1. LaMo₆S₈ (lanthanum molybdenum sulfide) in R3̄: PBE lattice constant a 9.195 Å, lattice constant c 11.57 Å [lab value: a = 9.12, c = 11.48 Å (rhombohedral, hexagonal axes)]
2. AgInSe₂ (silver indium selenide) in P4/nmm, (100) surface plane, slab thickness = 3.9 Å: PBEsol mean distance to the nearest neighbour 2.541 Å, distance between the film's outermost nuclei 3.111 Å, shortest distance between two atoms 2.504 Å
3. Na2MnN2 in P-3m1, (11-20) surface, 8.9 Å film: PBEsol work function 2.04 eV
4. AsI₆La in R3: PBE+D3(BJ) electron effective mass 1.51 m_e
5. CuO₅Se₂ in P1̄, Bi at the Cu position, 1 out of 4: r²SCAN+rVV10 (remark: doubtful: the moment doesn't fit the electron count, so bands are partly filled on this k-mesh) net spin moment of the cell 0.631 μB, largest spin moment on one atom 0.468 μB
6. FeNiTlS₂ (iron nickel thallium sulfide) in I4̄m2, (100) surface plane, slab thickness = 3.7 Å: PBEsol (remark: not the ground state) density of states within about 0.2 eV of the Fermi level 0.853 states/eV per atom, spin polarisation near the Fermi level -51.83 %, largest spin moment on one atom 2.006 μB
7. 4H(b)-Se₂Ta, atomically thin sheet, 1-layer slab: LDA work function 4.94 eV
8. Au-Bi compound Au₃Bi in Pmmn, (001) surface plane, slab thickness = 12.3 Å: PBE calculated band gap 0.00 eV